First-principles data

[r2SCAN] NiGe2 [Fm-3m], (111) surface, without spin polarization: E_vac − EF = 4.55 eV
[r2SCAN+rVV10] PaCu2Te3 [Cmcm], (150) surface: E_vac − EF = 4.27 eV
[r2SCAN] TiMo2C2 [P-3m1], (0001) surface: E_vac − EF = 4.71 eV
[r2SCAN] W4YbC4 [I4/m], (100) surface: E_vac − EF = 3.48 eV
[r2SCAN] Hf4CN3 [R-3m], (01-18) surface: E_vac − EF = 2.33 eV
[r2SCAN] Ta2NiBe3 [R-3m], (01-12) surface: E_vac − EF = 4.10 eV
[r2SCAN] Os2ZrHf [Fm-3m], (110) surface: E_vac − EF = 4.43 eV
[r2SCAN] Ra2Pb [Pnma], (001) surface: E_vac − EF = 2.36 eV